Computed values

Formula & Space group & Theory & Computed energy gap [eV] \\
\hline
GaCd2CuTe3S & Cm, monoclinic & HSE12s & 1.48 \\